compound	case	functional	remark	result
CH3CHI adsorbed on Ir(111) precovered with 3.1 acac per nm²	1.61 nm² cell, acac: acetylacetonate	optB88-vdW//rev-vdW-DF2	the same calculation in rev-vdW-DF2 missed its lab check on clean surfaces; the layer rearranges into a higher form than its reference, and a lower one may exist; the layer has a lower arrangement that the search missed; the search may have missed a lower arrangement of the layer	formation energy relative to CH4(g), HI(g) and H2(g) 1.97 eV
O at an interstitial site in amorphous In-Ga-Zn oxide (In:Ga:Zn = 1:2:1 at. ratio)	at a site where it rests at charge 0 as a peroxide ion, with O bonded to Ga at 1.93 Å, Zn at 1.99 Å, and O bonded to Ga at 1.84 Å, Fermi level at the conduction band minimum, against ½O2	r2SCAN meta-GGA	a learned potential made the glass; not checked against measurements, and a related check on crystals missed; a single hole may be bound too weakly; one site in one model	defect formation energy E^f[X^q] for q = -1 -0.17 eV
interstitial O near the GeO2/Ge(001) interface	1.2 Å into Ge from interface 1, q=0 bonding 2 Ge, q=-2 bonding 2 Ge, EF at VBM(Ge), O2 molecule reservoir	r2SCAN meta-GGA	one site in one model; not converged with the cell's size; not checked against measurements	E^f (q = 0) -2.33 eV
CHOH adsorbate on Ru(0001) predosed with 2.9 tmm per square nanometre	1.02 nm² cell, tmm: trimethylenemethane	r2SCAN+rVV10//rev-vdW-DF2	the same calculation in rev-vdW-DF2 missed its lab check on clean surfaces; an adsorbed state may be short-lived	formation energy relative to CH4(g), H2O(g) and H2(g) 1.75 eV; shift in adsorption energy vs. the clean surface (positive if weaker) 0.55 eV